Formula; System; Method; Remark; Result
dried a-SiO₂ slab with a free OH coverage of 1.4 nm⁻² and strained Si exposed at the surface; "C atom (bonded to 3 H and N; one of 4 alike) of intact adsorbed SiMe2(NMe2)2, 0.69 nm⁻² coverage"; PBEsol ΔSCF on r2SCAN+rVV10 geometries; "its lab check passed, but had no case like this; one small patch, and a learned potential made the glass; the surface is metastable, as it has a lower form"; binding energy Eb of the carbon 1s level with respect to the vacuum level of the surface without adsorbates (calibrated to one measured line) 291.78 eV
bare W(110); C atom (bonded to 2 H and 2 C) of intact adsorbed EtCOOH, coverage 0.88 per nm²; r2SCAN ΔSCF on r2SCAN+rVV10 geometries; its lab check passed, but had no case like this; Fermi-referenced C 1s XPS binding energy calibrated to a single measured peak 284.98 eV
Ru(0001) surface with a 1/4 ML p(2×2) oxygen adlayer in hcp hollow sites; "C atom (bonded to 3 H and N; 1.5 Å above the adsorbate-free surface's top heavy atom) of intact adsorbed Sn(NMe2)4, 0.99 nm⁻² coverage"; PBEsol ΔSCF on r2SCAN+rVV10 geometries; "its lab check passed, but had no case like this; at best metastable, as a reacted form is lower; a bond of the surface opens"; Fermi-referenced C 1s XPS binding energy calibrated to a single measured peak 284.64 eV
bare hexagonal La2O3(0001); "C atom (in CH3O; bonded to 3 H and O, and to La of the surface) of reacted MeOH (split into CH3O (on La) and H (on La and O)), coverage 0.83 per nm²"; PBEsol ΔSCF on r2SCAN+rVV10 geometries; "its lab check passed, but had no case like this; other products may be lower; a little less sure, as it converged slowly"; binding energy Eb of the carbon 1s level with respect to the vacuum level of the surface without adsorbates (calibrated to one measured line) 290.73 eV
TiO₂(001) (anatase, hydroxylated, terminal OH at 4.7 nm⁻²); C atom (bonded to 3 H and C) of intact adsorbed EtSH, 0.78 nm⁻² coverage; HSE06 ΔSCF on r2SCAN+rVV10 geometries; "its lab check passed, but had no case like this; the real surface's full reconstruction is left out"; binding energy Eb of the carbon 1s level with respect to the vacuum level of the surface without adsorbates (calibrated to one measured line) 290.37 eV
amorphous HfO2 with 6.7 OH per nm²; C atom (bonded to 2 H, O and C) of intact adsorbed BuOH, coverage 0.84 per nm²; PBEsol ΔSCF on r2SCAN+rVV10 geometries; "its lab check passed, but had no case like this; one small patch, and a learned potential made the glass"; binding energy Eb of the carbon 1s level with respect to the vacuum level of the surface without adsorbates (calibrated to one measured line) 291.27 eV
gaseous methylaluminium (AlMe); C atom (bonded to 3 H and Al), molecule in vacuo; r2SCAN ΔSCF on r2SCAN+rVV10 geometries; its lab check passed, but lacked some of these elements; "C 1s binding energy (referenced to the vacuum level, calibrated to one measured line) 289.38 eV; C 1s BE shift from C with 4 bonded H neighbors in CH₄ vapor -1.46 eV; initial-state C 1s chemical shift referenced to C bonded to 4 H atoms in the free CH₄ molecule -0.49 eV; final-state contribution to the C 1s core-level shift relative to C bonded to 4 H in gas-phase CH₄ -0.97 eV"
adsorbate-free Mo (110) facet; "C atom (in C12H11Mo; bonded to H and 2 C, and to 2 Mo of the surface) of reacted Mo(C6H6)2 (split into C12H11Mo (on Mo) and H (on Mo)), 0.89 nm⁻² coverage"; r2SCAN ΔSCF on r2SCAN+rVV10 geometries; "its lab check passed, but had no case like this; other products may be lower"; Fermi-referenced C 1s XPS binding energy calibrated to a single measured peak 284.43 eV